Computed values

rev-vdW-DF2 predicts that an ordered monolayer of the thiol C12H23F3S (R-SH → RS* + ½ H2, R = 12,12,12-trifluorododecyl) on (111) face of bare rhodium (3.22 molecules per nm², 1 per cell) has a tail gauche bond count of 0 per cell, a mean count of surface attachment bonds of 3 per molecule and an avg. bond length, adsorbate S to substrate Rh of 2.53 Å.